the dhcp cobalt metal(0001) surface in P6_3/mmc (slab thickness = 10.1 Å) was studied in EAM (force field), where its specific surface energy equals 2.31 J m-2. When Co (Fm-3m) is measured, the mean surface energy is 2.282 J/m² (high temperature, near melting point).
Within LDA, a sheet of Hf2ZrSe6 in C2/m (1 layer) is found to have an ionization potential (IP) of 5.64 eV.
Ba substituting for Na in NaNbSe2 in P63/mmc (under +1.2% of biaxial strain in the (0001) plane, 25% Ba) was studied in GGA-PBE, where its theoretical gap between the highest occupied and lowest unoccupied levels equals 0.000 eV.
ordered Sn0.25Si0.5Ge0.25 in R3m was studied in RPBE, where its average volume per atom equals 25.7 A^3/atom.
A sheet of Sb3GaSe2S2Te2 was studied in HSE (remark: doubtful), where its ionization potential (IP) equals 5.12 eV.
S substituting for Cl in CsCl in Cmmm (under -3% of biaxial strain in the (110) plane, 12.5% S) was studied in LDA, where its length of lattice vector a equals 5.453 angstrom, its unit-cell parameter b equals 5.766 angstrom, its c-axis length equals 3.856 angstrom, its mean dopant-site bond length (CN = 14) equals 3.635 angstrom and its lattice volume change on a per-atom basis equals 0.450 %.
Mg at the Hg position (MgHg) (site 2 of 2) in ordered Zn0.5Hg0.5S in Cm (sublattice concentration 1/9) was studied in GGA-PBE, where its length of lattice vector a equals 6.972 angstrom, its unit-cell parameter b equals 12.09 angstrom, its c-axis length equals 6.589 angstrom, its mean dopant-site bond length (CN = 4) equals 2.504 angstrom and its lattice volume change on a per-atom basis equals -0.784 %.
Within LDA, a neutral N interstitial in CoNiSi4 in Pmmn (24-atom cell) is found to have a mean density of states in a window of roughly ±0.4 eV centred on EF of 0.181 states/eV per atom.
the ordered Sn0.25Si0.75(100) surface in C2/m (film thickness: 13.2 Å, termination: H) was studied in r²SCAN, where its slab thickness between the outermost non-H nuclei equals 10.97 angstrom and its minimum interatomic distance excluding H atoms equals 2.350 angstrom.
the RuSeTe(100) surface in Pmn2_1 (slab thickness = 5.9 Å) was studied in GGA-PBE, where its mean nearest-neighbor separation equals 2.461 angstrom, its vertical distance between the film's topmost and bottommost nuclei equals 4.094 angstrom and its closest atom–atom distance equals 2.353 angstrom.
A 2D form of ordered GaTe0.25Se0.5S0.25 in P2/m (2-layer) was studied in PBE+D4, where its ionization potential (IP) equals 5.18 eV.
Pb at the Ga position (PbGa) in Ga4AsN3 in P-43m (sublattice concentration 1/16) was studied in PW91 (remark: doubtful: it includes the strain energy of another functional's geometry), where its substitution energy equals 2.24 eV.
Within r²SCAN, the Sr3Fe2O5(010) surface in Immm (slab thickness = 5.7 Å) is found to have a net magnetic moment μ of 0.73 μB/atom.
Within SevenNet-l3i5+D3(BJ) (machine-learned potential), Co at the Al position (CoAl) in ordered Sc0.6In0.2Al0.2N in R3m (sublattice concentration 1/4) is found to have a substitution energy of 3.83 eV.
The (001) surface of Ag in Fm-3m (12.2 Å film) was studied in GGA-PBE, where its electron work function equals 4.25 eV. In experiments on the (001) surface of Ag (Fm-3m), the work function is 4.64 eV (fcc, single crystal, (001) face).
Within rev-vdW-DF2, P substituting for C in alpha-Ta2C in P-3m1 (1 in 9) is found to have a mean density of states in a window of roughly ±0.4 eV centred on EF of 0.313 states/eV per atom.